DFT results

Q: What does PBEsol give for orthorhombic CoFe(100) in No. 65 (d_slab = 6.9 Å)?
A: The density of states within about 0.2 eV of the Fermi energy is 1.017 states/eV per atom, the spin polarisation near the Fermi level is -80.34 % and the largest single-site spin moment (m_max) is 2.913 μB.

Task: estimate the HSE06@PBE result for the (110) surface of tetragonal germanium diselenide (GeSe2) in No. 122 (d_slab = 6.4 Å).
Answer: calculated Eg (direct) 2.137 eV
Experimentally, bulk GeSe2 (P21/c) has a band gap of 2.5 eV (crystalline).

Task: estimate the LDA result for trigonal WMoN2 in No. 156.
Answer: density of states within about 0.4 eV of the Fermi energy 0.363 states/eV per atom

Task: estimate the LDA result for a neutral silver vacancy (next to 12 Ag) in trigonal Ag3In in No. 164 (Ag-rich case, periodic cell with 36 atoms) (remark: doubtful: it includes the strain energy of another functional's geometry).
Answer: formation energy E_f 1.31 eV

Task: estimate the r2SCAN result for orthorhombic Zn4S3Se in No. 25.
Answer: lattice parameter along the a axis 3.855 Å, lattice constant b 7.713 Å, unit-cell edge length c 5.462 Å, crystallographic density Dx 4.465 g/cm^3, mean nearest-neighbour distance 2.347 Å and average distance from Zn to its 4 nearest neighbors 2.363 Å

Q: What does PBE give for a sheet of Hf2ZrSeS5?
A: The electron affinity (EA) is 5.19 eV.

Task: estimate the r2SCAN+D3(BJ)-ATM result for FeSi-type ruthenium monosilicide(001) in No. 198 (d_slab = 16.6 Å).
Answer: work function Φ 4.67 eV

Q: What does WC give for rhombohedral In2CTe(11-20) in No. 160 (d_slab = 7.9 Å)?
A: The calculated VBM–CBM gap is 0.73 eV.